LiAlHf2O6 (Pmm2, No. 25), lattice fixed to that of LiAlTi2O6 by PBEsol -> conduction-band effective mass 0.50 m₀